Q: What does HISS give for interstitial O in α-quartz silicon(IV) oxide (space group P3221, no. 154) (net spin 0 μB at charge 0 and 1 μB at charge -1) (remark: a lower electronic state was found; from an extrapolated curve; such values missed their lab check)?
A: The relaxation energy (charge -1, from the geometry of charge 0) is 6.69 eV.

Q: What does r2SCAN give for interstitial Be in diamond cubic Si (space group Fd-3m) (net spin 0 μB at charge +2 and 1 μB at charge +1) (remark: such values missed their lab check)?
A: The relaxation energy (charge +2, from the geometry of charge +1) is 0.11 eV and the relaxation energy (charge +1, from the geometry of charge +2) is 0.01 eV.

Q: What does HISS give for interstitial Au in alpha-Al2O3 (space group R-3c) (net spin 0 μB at charge +5 and 1 μB at charge +4) (remark: the same atoms are lower as another defect; one charge is never the lowest (negative U); an unsure charge correction; such values missed their lab check)?
A: The relaxation energy (charge +5, from the geometry of charge +4) is 1.60 eV, the Huang Rhys factor (charge +5, from the geometry of charge +4) is 21, the effective phonon energy (charge +5, along the +5/+4 configuration coordinate) is 70 meV, the relaxation energy (charge +4, from the geometry of charge +5) is 1.72 eV, the Huang Rhys factor (charge +4, from the geometry of charge +5) is 25 and the effective phonon energy (charge +4, along the +5/+4 configuration coordinate) is 63 meV.

Task: estimate the HISS result for Os on Ga's site in InGaZnO4 (space group P2/m) (with its cations ordered, net spin 2 μB at charge +3 and 1 μB at charge +2) (remark: such values missed their lab check).
Answer: relaxation energy (charge +3, from the geometry of charge +2) 1.03 eV, Huang Rhys factor (charge +3, from the geometry of charge +2) 26, effective phonon energy (charge +3, along the +3/+2 configuration coordinate) 34 meV, relaxation energy (charge +2, from the geometry of charge +3) 1.03 eV, Huang Rhys factor (charge +2, from the geometry of charge +3) 26 and effective phonon energy (charge +2, along the +3/+2 configuration coordinate) 35 meV

Task: estimate the HSE06 result for a P dopant on a Si site in β-trisilicon tetranitride (net spin 0 μB at charge +1 and 1 μB at charge 0) (remark: one charge is never the lowest (negative U); from an extrapolated curve; such values missed their lab check).
Answer: relaxation energy (charge 0, from the geometry of charge +1) 1.18 eV and Huang Rhys factor (charge 0, from the geometry of charge +1) 19

Q: What does r2SCAN give for an In dopant on a Si site in 4H-carborundum (on the hexagonal site of Si, net spin 1 μB at charge 0 and 0 μB at charge -1) (remark: such values missed their lab check)?
A: The relaxation energy (charge 0, from the geometry of charge -1) is 0.13 eV, the Huang Rhys factor (charge 0, from the geometry of charge -1) is 1.4, the effective phonon energy (charge 0, along the 0/-1 configuration coordinate) is 56 meV, the relaxation energy (charge -1, from the geometry of charge 0) is 0.15 eV, the Huang Rhys factor (charge -1, from the geometry of charge 0) is 1.6 and the effective phonon energy (charge -1, along the 0/-1 configuration coordinate) is 69 meV.

Q: What does HSE06 give for a vacant N site in wurtzite gallium mononitride (space group P63mc, no. 186) (net spin 0 μB at charge +1 and 1 μB at charge 0) (remark: from an extrapolated curve; such values missed their lab check)?
A: The relaxation energy (charge 0, from the geometry of charge +1) is 0.65 eV and the Huang Rhys factor (charge 0, from the geometry of charge +1) is 22.

Q: What does HSE06 give for Mo on Zr's site in monoclinic ZrO2 (space group P21/c) (net spin 0 μB at charge +2 and 1 μB at charge +1) (remark: such values missed their lab check)?
A: The relaxation energy (charge +2, from the geometry of charge +1) is 0.91 eV, the Huang Rhys factor (charge +2, from the geometry of charge +1) is 17, the effective phonon energy (charge +2, along the +2/+1 configuration coordinate) is 47 meV, the relaxation energy (charge +1, from the geometry of charge +2) is 0.98 eV, the Huang Rhys factor (charge +1, from the geometry of charge +2) is 19 and the effective phonon energy (charge +1, along the +2/+1 configuration coordinate) is 46 meV.

Task: estimate the r²SCAN+rVV10 with HSE06 band edges result for a Sb dopant on a Mo site in 2H-molybdenum(IV) telluride (space group P63/mmc, no. 194) (remark: a charge may not be stable; unreliable, as a larger cell changes the relaxation energy greatly; this method missed its lab check on levels).
Answer: relaxation energy (electron capture at charge 0) 0.06 eV

Q: What does HSE06 give for a vacant P site in zincblende indium monophosphide (space group F-43m, no. 216) (net spin 1 μB at charge +2 and 0 μB at charge +1) (remark: one charge is never the lowest (negative U); from an extrapolated curve; such values missed their lab check)?
A: The relaxation energy (charge +2, from the geometry of charge +1) is 0.66 eV.

Task: estimate the DD-r²SCAN result for interstitial Hf in monoclinic HfO2 (space group P21/c) (net spin 0 μB at charge 0 and 1 μB at charge -1) (remark: a lower electronic state was found; from an extrapolated curve; such values missed their lab check).
Answer: relaxation energy (charge -1, from the geometry of charge 0) 0.98 eV and Huang Rhys factor (charge -1, from the geometry of charge 0) 44

Task: estimate the HISS result for substitutional Hg in diamond (carbon) (net spin 1 μB at charge -1 and 0 μB at charge -2) (remark: such values missed their lab check).
Answer: relaxation energy (charge -1, from the geometry of charge -2) 0.13 eV, Huang Rhys factor (charge -1, from the geometry of charge -2) 3.4, effective phonon energy (charge -1, along the -1/-2 configuration coordinate) 37 meV, relaxation energy (charge -2, from the geometry of charge -1) 0.13 eV, Huang Rhys factor (charge -2, from the geometry of charge -1) 3.3 and effective phonon energy (charge -2, along the -1/-2 configuration coordinate) 37 meV

Task: estimate the DD-r²SCAN result for As on O's site in beta-Ga2O3 (space group C2/m) (on the O site with 3 Ga neighbours at a mean 1.87 Å, net spin 0 μB at charge +1 and 1 μB at charge 0, in a metastable form at charge 0) (remark: one charge is never the lowest (negative U); from an extrapolated curve; such values missed their lab check).
Answer: relaxation energy (charge 0, from the geometry of charge +1) 1.86 eV and Huang Rhys factor (charge 0, from the geometry of charge +1) 54

Task: estimate the r2SCAN result for an interstitial B atom in zincblende Si0.5Ge0.5 (space group F-43m, no. 216) (an ordered alloy, net spin 1 μB at charge 0 and 0 μB at charge -1, in a metastable form at charge -1) (remark: one charge is never the lowest (negative U); a lower electronic state was found; such values missed their lab check).
Answer: relaxation energy (charge 0, from the geometry of charge -1) 0.24 eV, Huang Rhys factor (charge 0, from the geometry of charge -1) 23, effective phonon energy (charge 0, along the 0/-1 configuration coordinate) 10 meV, relaxation energy (charge -1, from the geometry of charge 0) 0.23 eV, Huang Rhys factor (charge -1, from the geometry of charge 0) 16 and effective phonon energy (charge -1, along the 0/-1 configuration coordinate) 14 meV

Task: estimate the HSE06 result for Y on Hf's site in HfZrO4 (space group Pc) (net spin 1 μB at charge 0 and 0 μB at charge -1) (remark: the same atoms are lower as another defect; from an extrapolated curve; such values missed their lab check).
Answer: relaxation energy (charge 0, from the geometry of charge -1) 1.11 eV and Huang Rhys factor (charge 0, from the geometry of charge -1) 34

Task: estimate the r2SCAN result for substitutional Hg in diamond-cubic germanium (space group Fd-3m, no. 227) (net spin 2 μB at charge 0 and 1 μB at charge -1) (remark: the spin is unsure; less sure for a partly filled level; depends on the cell's size; such values missed their lab check).
Answer: relaxation energy (charge 0, from the geometry of charge -1) 0.02 eV, Huang Rhys factor (charge 0, from the geometry of charge -1) 1.6, effective phonon energy (charge 0, along the 0/-1 configuration coordinate) 14 meV, relaxation energy (charge -1, from the geometry of charge 0) 0.02 eV, Huang Rhys factor (charge -1, from the geometry of charge 0) 1.6 and effective phonon energy (charge -1, along the 0/-1 configuration coordinate) 15 meV